r2SCAN+rVV10 with HSE06 band edges run on wurtzite CdSe [P63mc], interstitial Ti, in the growth that favours it most, with chemical potentials relative to the elements of -1.28 eV for Ti (remark: a lower state may be missing; an unsure finite-size correction; not checked against measurements) finished: formation energy with Fermi level at valence band top (charge +4) = -0.38 eV, formation energy with Fermi level at valence band top (charge +3) = -0.80 eV